* Bi2Cu2Al2S3Cl8 [P6_3/m]: r²SCAN+rVV10 electron mass m* in the basal (ab) plane 0.58 m_0, electron effective mass along c 0.63 m_0